compound & space group & system & measured & functional & remark & result \\
\hline
SrAgSn$_3$ & I4mm, tetragonal & - & - & r2SCAN & - & magnetic moment 0.00 μB/atom \\
Ti$_3$Pt$_2$N$_2$ & R-3m, rhombohedral & - & - & r2SCAN & - & E$_{form}$ -1.41 eV/atom \\
bismuth oxide (Bi$_2$O$_3$) & P-4, tetragonal & - & Bi2O3 (β, tetragonal, P-421c): band gap = 2.58 eV & HSE06 & - & calculated smallest direct gap 0.74 eV \\
Ni$_2$Sb & P4/nmm, tetragonal & - & - & r2SCAN & - & E$_{form}$ -0.12 eV/atom \\
Ni$_2$Pd$_6$CuAu$_3$Al$_6$ & Cm, monoclinic & - & - & r2SCAN & - & mean atomic volume 14.2 A^3/atom \\
CaYNiGa$_3$ & Pmmn, orthorhombic & (001) face, spin-restricted & - & r2SCAN & - & electron work function 2.49 eV \\
Mn3Nb8O16 & Pmna & - & - & r2SCAN & - & density ρ 5.93 g/cm3; cohesive energy per atom 6.43 eV/atom; density of states at the Fermi level 0.088 per eV per atom \\
CeHfSi$_2$O$_8$ & I-4m2, tetragonal & - & - & HSE06 & - & calculated smallest direct gap 3.72 eV \\
GaHfOSe2 & R3m & - & - & r2SCAN & - & E$_{form}$ -1.83 eV/atom \\
Zr$_{33}$Pd$_2$Au$_{10}$C$_{30}$ & P3, trigonal & - & - & r2SCAN & - & E$_{form}$ -0.86 eV/atom \\
Sn$_2$Te$_5$ & R-3m, rhombohedral & - & - & r2SCAN+rVV10 & - & magnetic moment 0.00 μB/atom \\
Ag$_4$Cd$_2$Al$_3$ & Amm2, orthorhombic & (131) face & - & r2SCAN & - & surface energy 0.68 J/m2 \\
Sc$_2$Te$_2$Se & P6$_3$/mmc, hexagonal & - & - & r2SCAN & - & E$_{form}$ -1.53 eV/atom \\
In$_3$Te$_2$ & P-3m1, trigonal & (0001) face & - & RPBE & - & CO adsorption energy (RPBE) -0.01 eV; COOH adsorption energy (RPBE) 0.51 eV; RPBE adsorption energy difference (CO minus COOH) -0.53 eV \\
MgIn2Te4 & I-4 & - & - & HSE06 & - & calculated band gap 2.02 eV \\
SnGeS4 & Pban & - & - & G0W0 from r2SCAN & - & calculated fundamental band gap from G₀W₀ 2.50 eV \\
TlScTe2 & R-3m & - & - & HSE06 & - & calculated band gap 0.51 eV \\
Hf2Si3As & Amm2 & (001) surface & - & r2SCAN & - & surface energy 0.63 J/m2 \\
Zr$_2$InC & Cmcm, orthorhombic & (010) face & - & r2SCAN & - & surface energy 1.03 J/m2 \\
La$_7$Sc$_8$ThO$_{24}$ & P-1, triclinic & (010) face & - & r2SCAN & - & electron work function 2.74 eV \\
PZT 50/50 (Pb$_2$ZrTiO$_6$) & I4mm, tetragonal & - & - & HSE06 & - & calculated smallest direct gap 3.87 eV; calculated band-gap energy (incl. SOC) 3.12 eV \\
Ni2Mn2Th5N9 & Immm & (001) surface & - & RPBE & - & hydrogen adsorption energy calculated with the RPBE functional 0.23 eV \\
KLa2AlSe5 & I4/mcm & - & - & HSE06 & - & calculated band gap 1.47 eV \\
La$_2$MgSnO$_6$ & P2$_1$/c, monoclinic & - & - & HSE06 & - & calculated band gap 5.87 eV \\
Al$_3$VO$_6$ & C2/m, monoclinic & - & - & r2SCAN+U & - & maximum local moment m$_{max}$ 1.51 Bohr magnetons; μ$_{0M}$ 0.00 T; energy change from FM to the most stable non-FM ordering -39 meV per magnetic atom \\
Hf$_{15}$N$_{16}$ & P-3m1, trigonal & - & - & r2SCAN+rVV10 & - & elongation of the equilibrium crystal shape 1.24; flatness of the Wulff polyhedron 1; dominant facet family's share of the equilibrium crystal shape (ECS) area 26 %; average surface energy γ$_{avg}$ of the Wulff particle 2.37 J/m2; energy of formation of a 5 nm nanocrystal -1.737 eV/atom; sphericity of the Wulff shape 0.94 \\
Y2GeO4 & C2/m & - & - & PBEsol & - & bulk modulus 124 GPa \\
B$_6$O$_3$N$_4$ & P31m, trigonal & (10-11) face & - & r2SCAN & may be polar & surface energy 2.79 J/m2 \\
NaPt$_2$Al & P4/mmm, tetragonal & (001) face & - & r2SCAN+rVV10 & - & electron work function 1.91 eV \\
SrV$_4$O$_{10}$ & P-1, triclinic & - & - & r2SCAN+U & - & density ρ 3.89 g/cm3; energy relative to competing phases -8 meV/atom \\
Rh$_3$Bi$_2$Te & Cmcm, orthorhombic & - & - & r2SCAN & - & magnetic moment 0.00 μB/atom \\
Rh$_3$CuGa$_2$ & P-3m1, trigonal & - & - & r2SCAN & - & magnetic moment 0.00 μB/atom \\